crystal & symmetry & system & method & result & measured \\
\hline
VNi$_{2}$ & - & thin (010)-oriented layer, about 7 Å thick, with Cr for the outermost V & AM05 & DOS within ~0.2 eV of E$_{F}$ 1.269 states/eV per atom; spin polarisation in the vicinity of the Fermi level 0.85 %; largest on-site spin moment 2.818 μB & - \\
MgNi$_{2}$In & I4/mmm, No. 139 & - & DFT (PBEsol) & computed VBM–CBM gap 0.00 eV & - \\
PdNiSi$_{2}$(001) slab & P2$_{1}$/m, No. 11 & 11.8 Å film & DFT (PBEsol) & DOS within ~0.2 eV of E$_{F}$ 0.431 states/eV per atom & - \\
PdPtGe & P1, No. 1 & bismuth substituting for germanium (site 1 of 3), 1 in 9 & PET-OMAD-S (machine-learned potential) & ΔE$_{sub}$ 1.52 eV & - \\
ordered Sc$_{0.5}$In$_{0.5}$N(100) slab & C2/m, No. 12 & 4.8 Å film & DFT (PBEsol) & average nearest-neighbor distance ⟨d$_{NN}$⟩ 2.095 Å; separation of the film's two opposite outermost atomic planes 3.198 Å; shortest interatomic distance 2.043 Å & - \\
NaPb(110) slab & P4/mmm, No. 123 & 11.9 Å film & DFT (PBE) & vacuum work function 3.14 eV & - \\
Cd4Se3S & P-43m & - & PBE+D3 & elastic Debye temperature θ$_{D}$ 179.8 K & - \\
CsCl-type LiAg & - & - & revPBE & DOS within ~0.4 eV of E$_{F}$ 0.268 states/eV per atom & - \\
ordered W$_{0.75}$Mo$_{0.25}$(0001) slab & R-3m, No. 166 & 5.5 Å film & DFT (PBE) & average nearest-neighbor distance ⟨d$_{NN}$⟩ 2.553 Å; separation of the film's two opposite outermost atomic planes 3.984 Å; shortest interatomic distance 2.527 Å & - \\
Ge$_{4}$SnSiN$_{8}$ & R3m, No. 160 & - & vdW-DF-C09 & effective mass of electrons 0.26 mₑ & - \\
low quartz (SiO$_{2}$) & - & - & DFT (PBE) & formation energy from the elements -2.69 eV per atom & formation enthalpy = -910.94 kJ/mol (alpha quartz) \\
ceria (CeO$_{2}$) & - & (111) slab, 6.3 Å film & RPBE & E$_{vac}$ − E$_{CBM}$ 4.44 eV & CeO2 (Fm-3m): electron affinity = 4 eV (from conduction band minimum versus vacuum) \\